Simulation summary

Al3As2Sb [Imm2] was studied in PET-MAD-S 1.6+D3(BJ) (machine-learned potential) (remark: without LO-TO splitting), where its maximum zone-center phonon frequency (no LO-TO splitting) equals 355 cm⁻¹.

NbS4W [P-6m2] was studied in PBE+D3(BJ), where its lattice parameter along the a axis equals 3.224 Å, its c lattice constant equals 11.99 Å, its ρ equals 6.233 g/cm^3, its average distance from each atom to its closest neighbor equals 2.434 Å, its smallest first-neighbour distance of niobium equals 2.448 Å and its longest Nb–X distance (X = first-shell neighbor) equals 2.448 Å.